First-principles data

Crystal & Symmetry & Method & Result \\
\hline
TaVSe$_5$ & I4mm & DFT-PBEsol & E$_f$ -0.2 eV per atom \\
W2Mo2S7Se & P3m1 & PBE+D3(BJ) & bulk modulus B 63 GPa \\